DFT results

With PBE, we obtain for Ni₂PdGa₂ (space group P3m1) a D_calc of 8.40 g/cm^3, a ΔE vs. competing phases of 106 meV atom⁻¹, a cohesive energy of 4.05 eV atom⁻¹ and a N(EF) of 0.46 per eV per atom.
With r²SCAN, we obtain for KCu2Te2 (space group I4/mmm) a D_calc of 5.42 g/cm^3, a ΔE vs. competing phases of -7 meV atom⁻¹, a cohesive energy of 3.14 eV atom⁻¹ and a N(EF) of 0.34 per eV per atom.
Calculations on Ba₃BN₂I₃ (space group P2₁/m) with r2SCAN+rVV10 yield a D_calc of 4.31 g/cm^3, a ΔE vs. competing phases of 37 meV atom⁻¹ and a cohesive energy of 4.66 eV atom⁻¹.
With optB86b-vdW, we obtain for SnSiP (space group P-3m1) a D_calc of 4.34 g/cm^3, a ΔE vs. competing phases of 61 meV atom⁻¹ and a N(EF) of 0.35 per eV per atom.
Calculations on B2 ScCo with r²SCAN yield a D_calc of 5.58 g/cm^3, a ΔE vs. competing phases of -78 meV atom⁻¹, a cohesive energy of 4.67 eV atom⁻¹ and a N(EF) of 0.29 per eV per atom.
With r²SCAN, we obtain for Sr₂HfTiO₆ (space group P2₁/c) a D_calc of 6.46 g/cm^3, a ΔE vs. competing phases of 12 meV atom⁻¹ and a cohesive energy of 6.71 eV atom⁻¹.
Calculations on MgCoN (space group P6̄m2) with r²SCAN yield a D_calc of 3.89 g/cm^3, a ΔE vs. competing phases of 177 meV atom⁻¹ and a cohesive energy of 4.08 eV atom⁻¹.
With r²SCAN, we obtain for Rb3SnP3S8 (space group Cmcm) a D_calc of 2.76 g/cm^3, a ΔE vs. competing phases of 42 meV atom⁻¹ and a cohesive energy of 3.41 eV atom⁻¹.
With r²SCAN, we obtain for ZrNF (space group R3̄m) a D_calc of 5.84 g/cm^3, a ΔE vs. competing phases of 40 meV atom⁻¹ and a cohesive energy of 6.58 eV atom⁻¹.
Calculations on Mg2Cd2Ta2O9 (space group P-3c1) with r²SCAN yield a D_calc of 7.21 g/cm^3, a ΔE vs. competing phases of 6 meV atom⁻¹ and a cohesive energy of 5.76 eV atom⁻¹.
With r2SCAN+rVV10, we obtain for La₃ScSb₃Te₂ (space group P6₃/mcm) a D_calc of 6.85 g/cm^3, a ΔE vs. competing phases of 86 meV atom⁻¹, a cohesive energy of 4.82 eV atom⁻¹ and a N(EF) of 0.21 per eV per atom.
With r²SCAN, we obtain for Al2O3 (space group Cmc21) a D_calc of 3.77 g/cm^3, a ΔE vs. competing phases of 37 meV atom⁻¹ and a cohesive energy of 6.41 eV atom⁻¹. Experimentally, Al2O3 (hexagonal, R-3c) has a cohesive energy of 6.342 eV per atom (0 K). Experimentally, Al2O3 (phase not stated) has a density of 4 g/cm³ (fibre).
With r²SCAN, we obtain for RbSeO2F (space group Cm) a D_calc of 3.89 g/cm^3, a ΔE vs. competing phases of 6 meV atom⁻¹ and a cohesive energy of 3.62 eV atom⁻¹.
With r2SCAN+D4, we obtain for GeCN2 (space group R-3m) a D_calc of 3.55 g/cm^3 and a ΔE vs. competing phases of 485 meV atom⁻¹.
Calculations on ScFe₄Be₈ (space group I4/mmm) with PBE yield a D_calc of 4.23 g/cm^3, a ΔE vs. competing phases of 178 meV atom⁻¹, a cohesive energy of 4.21 eV atom⁻¹ and a N(EF) of 0.51 per eV per atom.
With r²SCAN, we obtain for SrAu₂Al₂ (space group P4/nmm) a D_calc of 8.38 g/cm^3, a ΔE vs. competing phases of 8 meV atom⁻¹, a cohesive energy of 3.86 eV atom⁻¹ and a N(EF) of 0.45 per eV per atom.
With r²SCAN, we obtain for Ta₂GaC MAX phase a D_calc of 13.00 g/cm^3, a ΔE vs. competing phases of -13 meV atom⁻¹, a cohesive energy of 7.17 eV atom⁻¹ and a N(EF) of 0.38 per eV per atom. In the lab, it shows a density of 13.01 g/cm³ (X-ray diffraction).
With r2SCAN+rVV10, we obtain for SrMg₅SbAs₃ (space group P3m1) a D_calc of 3.83 g/cm^3, a ΔE vs. competing phases of 33 meV atom⁻¹ and a cohesive energy of 3.18 eV atom⁻¹.
Calculations on K₂NaInP₂ (space group Ibam) with vdW-DF3-opt2 yield a D_calc of 2.87 g/cm^3 and a ΔE vs. competing phases of 7 meV atom⁻¹. In experiments on K2NaInP2 (phase not stated), the density is 2.813 g/cm³ (orthorhombic, X-ray density).
Calculations on Ba₃GaS₄Br (space group I4/mcm) with r2SCAN+rVV10 yield a D_calc of 4.66 g/cm^3, a ΔE vs. competing phases of 26 meV atom⁻¹ and a cohesive energy of 4.71 eV atom⁻¹.
Calculations on Ca₂PbMoO₆ (space group Pc) with r²SCAN yield a D_calc of 5.82 g/cm^3 and a cohesive energy of 5.47 eV atom⁻¹.
With r²SCAN, we obtain for chalcopyrite CuGaTe₂ a D_calc of 5.90 g/cm^3, a ΔE vs. competing phases of -36 meV atom⁻¹ and a cohesive energy of 3.16 eV atom⁻¹. In experiments on it, the density is 5.95 g/cm³ (chalcopyrite, 298 K) and the cohesive energy is 3.239 eV per atom (heat of atomization).
With r2SCAN+rVV10, we obtain for wurtzite-derived Mg₂SbN₃ (space group Cmc2₁) a D_calc of 4.39 g/cm^3, a ΔE vs. competing phases of 29 meV atom⁻¹ and a cohesive energy of 4.02 eV atom⁻¹.
Calculations on K2(HTeO3)2·H2O (space group P21) with r²SCAN yield a D_calc of 3.25 g/cm^3, a ΔE vs. competing phases of 41 meV atom⁻¹ and a cohesive energy of 3.63 eV atom⁻¹.
With r²SCAN, we obtain for PtZn4Tl6S4 (space group P3m1) a D_calc of 8.37 g/cm^3, a ΔE vs. competing phases of 128 meV atom⁻¹, a cohesive energy of 2.83 eV atom⁻¹ and a N(EF) of 0.25 per eV per atom.
With r²SCAN, we obtain for Mg3Al2O6 (space group C2/m) a D_calc of 3.65 g/cm^3, a ΔE vs. competing phases of 104 meV atom⁻¹ and a cohesive energy of 5.72 eV atom⁻¹.
With r²SCAN, we obtain for PtGa (space group P2₁3) a D_calc of 14.77 g/cm^3, a ΔE vs. competing phases of 32 meV atom⁻¹, a cohesive energy of 4.94 eV atom⁻¹ and a N(EF) of 0.21 per eV per atom.
Calculations on NaCdAs (space group Pnma) with PBE yield a D_calc of 4.97 g/cm^3, a ΔE vs. competing phases of -86 meV atom⁻¹, a cohesive energy of 1.99 eV atom⁻¹ and a N(EF) of 0.00 per eV per atom.
Calculations on Ca₂YO₃ (space group C2/m) with r²SCAN yield a D_calc of 4.38 g/cm^3, a ΔE vs. competing phases of 95 meV atom⁻¹, a cohesive energy of 5.93 eV atom⁻¹ and a N(EF) of 0.23 per eV per atom.
With r2SCAN+rVV10, we obtain for LaRhBe₄Si₂ (space group P4/mmm) a D_calc of 4.78 g/cm^3, a ΔE vs. competing phases of 304 meV atom⁻¹, a cohesive energy of 4.67 eV atom⁻¹ and a N(EF) of 0.40 per eV per atom.
Calculations on CaPdIn2 (space group Cmcm) with r²SCAN yield a D_calc of 6.87 g/cm^3, a ΔE vs. competing phases of -42 meV atom⁻¹, a cohesive energy of 3.46 eV atom⁻¹ and a N(EF) of 0.39 per eV per atom.
Calculations on Cs₂CaSiO₄ (space group Pnma) with r²SCAN yield a D_calc of 4.36 g/cm^3, a ΔE vs. competing phases of 16 meV atom⁻¹ and a cohesive energy of 5.13 eV atom⁻¹.